Calculated properties

[ensemble Monte Carlo (on r2SCAN's valleys corrected by HSE06)] CdAlSbTe (R3m): electron drift velocity reduction from E_peak to 2E_peak = 22 %, maximum of the electron velocity–field curve = 1.33 10⁷ cm/s, applied field needed to bring electrons to 90% of their highest drift velocity = 6.4 kV/cm, Monte Carlo electron mobility along the field = 2400 cm²/Vs, electron peak-velocity field = 8.7 kV/cm, mean electron energy ⟨E⟩ (F = 100 kV/cm) = 0.557 eV